Simulation summary

- substitutional Zr replacing Hf at the monoclinic HfO₂ (011) twin boundary, charge state q = 0, one solute per 1.13 nm² of boundary: HSE06 (remark: not checked against measurements) min E_seg vs. substitutional solute in bulk HfO₂ (E_seg < 0: segregation favored) -0.06 eV